First-principles data

r2SCAN+rVV10 on rescaled r2SCAN geometries predicts that Cl at an interstitial site (Cl_i) in vanadium aluminum carbide (V2AlC) (P6_3/mmc) (most stable site, Cl next to 3 Al and 2 V, Cl taken from Cl2 gas) (remark: not checked against measurements) has an E_sol (no ZPE) of 3.08 eV and a zero-point-corrected dissolution energy (zero-point term from r²SCAN) of 3.12 eV.
PBE0-D3(BJ) on r2SCAN+rVV10 geometries predicts that one N2 molecule in vitreous Zr2Al2O7 (at one cell's lowest site, centred 1.53 Å from the nearest atom of the undisturbed glass, closest contact N to O 2.24 Å) (remark: not checked against measurements; a learned potential made the glass; bonds of the glass change; for the intact gas, which may also react with the glass) has an E(host + dissolved gas) − E(host) − E(free gas) of 1.65 eV.
DFT (r2SCAN) gives Y at the Nb position (Y_Nb) in niobium trialuminide (NbAl3) (I4/mmm) (remark: not checked against measurements) a solution energy of Y relative to bulk Y and bulk Nb of 1.54 eV.
optB86b-vdW on r2SCAN geometries predicts that Ir at the N position (Ir_N) in dititanium nitride (Ti2N) (P4_2/mnm) (remark: not checked against measurements) has a defect formation energy of dissolved Ir, chemical potentials set by bulk Ir and N2 of 6.93 eV.
optB86b-vdW on r2SCAN geometries gives a substitutional Fe atom (Fe_Os) in osmium (Os) (P6_3/mmc) (remark: not checked against measurements) a solution energy of Fe relative to bulk Fe of 0.21 eV.
DD-PBE0 on r2SCAN geometries gives Ti interstitial in a-AlN (charge +4, Fermi level at mid-gap, mean over cells' lowest sites) (remark: not checked against measurements; a learned potential made the glass) an insertion energy relative to an isolated Ti atom of -3.53 eV.
RPBE on rescaled r2SCAN geometries gives boron trapped by the molybdenum vacancy in AlMo3 (Pm-3n) (B next to 11 Mo and 1 Al, one Al atom moved from its own site to a site of Mo, including the vacancy's formation, B taken from B2H6 with release of H2, removed Mo referred to the pure element) (remark: not checked against measurements) an E_sol (no ZPE) of 2.62 eV and a zero-point-corrected dissolution energy (zero-point term from r²SCAN) of 2.24 eV.
DFT (r2SCAN) predicts that Be at the Si position (Be_Si) in palladium silicide (Pd2Si) (P-62m) (the lowest of the inequivalent sites) (remark: not checked against measurements) has a solution energy of Be relative to bulk Be and bulk Si of 0.73 eV.
DFT (r2SCAN) gives Bi interstitial in a-Ru37Ta37N26 (relaxed from the largest voids, mean over sites) (remark: not checked against measurements; a learned potential made the glass) a solution energy referenced to bulk Bi of 2.80 eV.
optB86b-vdW on r2SCAN geometries gives Os at the Si position (Os_Si) in iridium monosilicide (IrSi) (Pnma) (remark: not checked against measurements) a solution energy of Os relative to bulk Os and bulk Si of 3.65 eV.
DFT (r2SCAN) predicts that Au at the Al position (Au_Al) in AlOs (Pm-3m) (rich limits set by the pure elements or spontaneous vacancies, ignoring other compounds) (remark: not checked against measurements) has a solution energy of Au under Os-rich conditions, relative to bulk Au of 2.23 eV and a solution energy of Au under Al-rich conditions, relative to bulk Au of 3.11 eV.
PBEsol on r2SCAN geometries gives Cr at an interstitial site (Cr_i) in Ti2CN (I4_1/amd) (an ordered alloy) (remark: not checked against measurements) a solution energy of Cr relative to bulk Cr of 6.93 eV.